First-principles data

reaction Ta(CH3O)2* + H* → Ta(CH3O)* + CH3OH* on Si-terminated TaSi2(10-12) by rev-vdW-DF2 (remark: a lower path, on which other bonds change too, may exist) => TS Ta···O distance (bond cleavage) 3.04 Å, TS O···H distance (bond formation) 1.38 Å, ν_imag of the transition state (magnitude, slab frozen) 1000 cm^-1, net charge on the adsorbate at the saddle point (Bader partitioning) 0.12 e, zero-point energy correction to the forward activation energy -0.08 eV
reaction Ta(NH3)Cp(CO)2* → Ta(NH3)Cp(CO)* + CO* on N-terminated ε-TaN(10-11) by rev-vdW-DF2 (remark: the barrier may be far too high, as the path may not begin at the reactant's lowest pose; an earlier saddle may be higher) => TS Ta···O distance (bond cleavage) 2.57 Å, ν_imag of the transition state (magnitude, slab frozen) 76 cm^-1, net charge on the adsorbate at the saddle point (Bader partitioning) -1.27 e, zero-point energy correction to the forward activation energy -0.10 eV